HISS run on La2Ti2O7, (110) film, about 12 Å thick (on the ordered crystal's own axes) finished: calculated smallest direct gap = 6.184 eV
revTPSS run on V2SrO6 [C2/m], (110) facet, film 13.4 angstroms in thickness finished: calculated smallest direct gap = 2.540 eV
LDA run on Ti2ZrGeO8 [Cmm2], (100) facet, film 9.7 angstroms in thickness finished: calculated smallest direct gap = 1.148 eV
HSEsol+SOC run on cubic double perovskite InKCs2Cl6, (110) facet, film 11.5 angstroms in thickness finished: calculated smallest direct gap = 4.749 eV
MS-B86bl run on InGa2P3 [C2/m], (100) surface, 6.0 Å film finished: calculated smallest direct gap = 0.793 eV
HSE03 run on ordered Ga0.4Al0.6P [C2] finished: calculated smallest direct gap = 2.638 eV
HISS run on Y2Sc2AlN5 [C2/m], (100) surface, 14.1 Å film finished: calculated smallest direct gap = 0.652 eV
r²SCAN run on TaLaO4 [I4_1/a], (001) facet, film 5.7 angstroms in thickness finished: calculated smallest direct gap = 4.908 eV
GGA-PBEsol run on Na2Li2SrP2 [R-3m], (11-20) surface, 11.1 Å film finished: calculated smallest direct gap = 0.895 eV
HSE12s run on Li2SrSe2 [P-3m1], (11-20) surface, 10.7 Å film finished: calculated smallest direct gap = 3.533 eV
HSE run on NbZrNO3 [P2_1] finished: calculated smallest direct gap = 3.927 eV
TASK run on Zn2MgP2 [P-3m1] finished: calculated smallest direct gap = 2.205 eV